{"formula": "PbGd4Se3", "sg": "I4/mmm", "xc": "r2SCAN+rVV10", "mass density [g cm⁻³]": 8.48, "signed distance to the hull of all other phases (positive above) [meV atom⁻¹]": 3, "atomization energy per atom [eV per atom]": 5.27, "N(E_F) [per eV per atom]": 0.38}
{"formula": "Nb11WB12 (niobium tungsten boride)", "sg": "#6", "xc": "r²SCAN", "mass density [g cm⁻³]": 8.16, "signed distance to the hull of all other phases (positive above) [meV atom⁻¹]": 1, "atomization energy per atom [eV per atom]": 7.17, "N(E_F) [per eV per atom]": 0.23}
{"formula": "NaBaAgSiO4", "sg": "#112", "xc": "r²SCAN", "mass density [g cm⁻³]": 5.21, "atomization energy per atom [eV per atom]": 5.09}
{"formula": "BaTi15C12O6", "sg": "#193", "xc": "r²SCAN", "mass density [g cm⁻³]": 4.66, "signed distance to the hull of all other phases (positive above) [meV atom⁻¹]": 22, "atomization energy per atom [eV per atom]": 6.98, "N(E_F) [per eV per atom]": 0.10}
{"formula": "Pb3Hf5Si8O32", "sg": "#115", "xc": "r2SCAN+rVV10", "mass density [g cm⁻³]": 7.09, "signed distance to the hull of all other phases (positive above) [meV atom⁻¹]": 44, "atomization energy per atom [eV per atom]": 6.50}
{"formula": "Tl2S", "sg": "P63/mmc", "xc": "r2SCAN+rVV10", "mass density [g cm⁻³]": 8.01, "signed distance to the hull of all other phases (positive above) [meV atom⁻¹]": 25, "atomization energy per atom [eV per atom]": 2.99, "experiment": "Tl2S (R-3): cohesive energy 2.52 eV per atom (heats of formation); Tl2S (carlinite, R-3): density 8.39 g/cm³ (single crystal)"}
{"formula": "scheelite LiLuF4", "xc": "r²SCAN", "mass density [g cm⁻³]": 6.24, "signed distance to the hull of all other phases (positive above) [meV atom⁻¹]": -23, "atomization energy per atom [eV per atom]": 5.58, "experiment": "density 6.186 g/cm³ (scheelite, 300 K)"}
{"formula": "AlB2-type NbB2", "xc": "r²SCAN", "mass density [g cm⁻³]": 6.87, "signed distance to the hull of all other phases (positive above) [meV atom⁻¹]": 2, "atomization energy per atom [eV per atom]": 7.03, "N(E_F) [per eV per atom]": 0.33, "experiment": "density 6.9 g/cm³, cohesive energy 480.3 kcal/mol (derived from formation enthalpy at 298 K)"}
{"formula": "double perovskite La2MgTiO6", "xc": "GGA-PBEsol", "mass density [g cm⁻³]": 6.15, "signed distance to the hull of all other phases (positive above) [meV atom⁻¹]": -23}
{"formula": "PbZnIn4V6O24", "sg": "#12", "xc": "r2SCAN+U", "mass density [g cm⁻³]": 4.88, "signed distance to the hull of all other phases (positive above) [meV atom⁻¹]": 12}
{"formula": "B2S3", "sg": "#188", "xc": "vdW-DF3-opt2", "mass density [g cm⁻³]": 2.14, "signed distance to the hull of all other phases (positive above) [meV atom⁻¹]": 86, "experiment": "B2S3 (phase not stated): density 1.93 g/cm³"}
{"formula": "Sc2Ta3C5", "sg": "C2/m", "xc": "r²SCAN", "mass density [g cm⁻³]": 10.00, "signed distance to the hull of all other phases (positive above) [meV atom⁻¹]": -8, "atomization energy per atom [eV per atom]": 7.84, "N(E_F) [per eV per atom]": 0.18}
{"formula": "TiTa2S9 (titanium tantalum sulfide)", "sg": "#11", "xc": "r2SCAN+rVV10", "mass density [g cm⁻³]": 5.30, "signed distance to the hull of all other phases (positive above) [meV atom⁻¹]": 18, "atomization energy per atom [eV per atom]": 5.12, "N(E_F) [per eV per atom]": 0.12}
{"formula": "Sc3Ti3C4 (scandium titanium carbide)", "sg": "#12", "xc": "r²SCAN", "mass density [g cm⁻³]": 3.93, "signed distance to the hull of all other phases (positive above) [meV atom⁻¹]": 32, "atomization energy per atom [eV per atom]": 6.43, "N(E_F) [per eV per atom]": 0.50}
{"formula": "Ti-Pd-Al compound Ti2PdAl8", "sg": "#123", "xc": "r²SCAN", "mass density [g cm⁻³]": 3.95, "signed distance to the hull of all other phases (positive above) [meV atom⁻¹]": 60, "atomization energy per atom [eV per atom]": 4.28, "N(E_F) [per eV per atom]": 0.52}
{"formula": "V3O7 (vanadium oxide)", "sg": "#15", "xc": "r2SCAN+rVV10", "mass density [g cm⁻³]": 4.42, "signed distance to the hull of all other phases (positive above) [meV atom⁻¹]": 30, "atomization energy per atom [eV per atom]": 6.01}
{"formula": "Na3Sb2Te2O12F", "sg": "#8", "xc": "r²SCAN", "mass density [g cm⁻³]": 4.88, "signed distance to the hull of all other phases (positive above) [meV atom⁻¹]": 41, "atomization energy per atom [eV per atom]": 3.96}
{"formula": "HfRhAs", "sg": "P63mc", "xc": "r²SCAN", "mass density [g cm⁻³]": 10.91, "signed distance to the hull of all other phases (positive above) [meV atom⁻¹]": 57, "atomization energy per atom [eV per atom]": 5.91, "N(E_F) [per eV per atom]": 0.01}
{"formula": "CaY2PN4F", "sg": "#140", "xc": "r²SCAN", "mass density [g cm⁻³]": 4.94, "atomization energy per atom [eV per atom]": 5.71}
{"formula": "Hf-Au-Sn compound Hf3Au4Sn4", "sg": "#121", "xc": "r²SCAN", "mass density [g cm⁻³]": 11.36, "signed distance to the hull of all other phases (positive above) [meV atom⁻¹]": -34, "atomization energy per atom [eV per atom]": 4.59}
{"formula": "NiFe2AsTe2", "sg": "#6", "xc": "r²SCAN", "mass density [g cm⁻³]": 6.25, "signed distance to the hull of all other phases (positive above) [meV atom⁻¹]": 141, "atomization energy per atom [eV per atom]": 3.61, "N(E_F) [per eV per atom]": 0.59}
{"formula": "BeHfN2 (beryllium hafnium nitride)", "sg": "#156", "xc": "GGA-PBEsol", "mass density [g cm⁻³]": 8.73, "signed distance to the hull of all other phases (positive above) [meV atom⁻¹]": 147}
{"formula": "Al2Si2O7", "sg": "#96", "xc": "r²SCAN", "mass density [g cm⁻³]": 3.60, "atomization energy per atom [eV per atom]": 6.26, "experiment": "Al2Si2O7 (metakaolinite): density 2.6 g/cm³ (298 K)"}
{"formula": "PbGe24Si11O72", "sg": "#1", "xc": "r²SCAN", "mass density [g cm⁻³]": 3.47, "atomization energy per atom [eV per atom]": 5.33}
{"formula": "Li-Sc-Co compound Li3Sc5Co4", "sg": "#123", "xc": "r²SCAN", "mass density [g cm⁻³]": 3.75, "signed distance to the hull of all other phases (positive above) [meV atom⁻¹]": 2, "atomization energy per atom [eV per atom]": 3.84, "N(E_F) [per eV per atom]": 0.39}
{"formula": "BaTi8NbGa26AlO5", "sg": "#107", "xc": "r²SCAN", "mass density [g cm⁻³]": 6.76, "signed distance to the hull of all other phases (positive above) [meV atom⁻¹]": 100, "atomization energy per atom [eV per atom]": 4.13, "N(E_F) [per eV per atom]": 0.28}
{"formula": "CaBi2O4 (calcium bismuth oxide)", "sg": "#12", "xc": "r2SCAN+rVV10", "mass density [g cm⁻³]": 7.33, "signed distance to the hull of all other phases (positive above) [meV atom⁻¹]": 24, "atomization energy per atom [eV per atom]": 4.57}
{"formula": "Na6Pt2Te3 (sodium platinum telluride)", "sg": "#191", "xc": "r2SCAN+rVV10", "mass density [g cm⁻³]": 4.40, "atomization energy per atom [eV per atom]": 2.95, "N(E_F) [per eV per atom]": 0.205}
{"formula": "La4Er2O9 (lanthanum erbium oxide)", "sg": "#12", "xc": "HSEsol", "mass density [g cm⁻³]": 7.49, "signed distance to the hull of all other phases (positive above) [meV atom⁻¹]": 29}
{"formula": "Cs2SrP2O6", "sg": "R-3m", "xc": "r²SCAN", "mass density [g cm⁻³]": 4.37, "signed distance to the hull of all other phases (positive above) [meV atom⁻¹]": 0, "atomization energy per atom [eV per atom]": 5.08}
{"formula": "MnRuRh2GaSi", "sg": "P3m1", "xc": "r²SCAN", "mass density [g cm⁻³]": 9.63, "signed distance to the hull of all other phases (positive above) [meV atom⁻¹]": 29, "atomization energy per atom [eV per atom]": 5.32, "N(E_F) [per eV per atom]": 0.21}
{"formula": "NaGaF4 (sodium gallium fluoride)", "sg": "#62", "case": "nonmagnetic calculation", "xc": "r²SCAN", "mass density [g cm⁻³]": 3.78, "atomization energy per atom [eV per atom]": 4.18}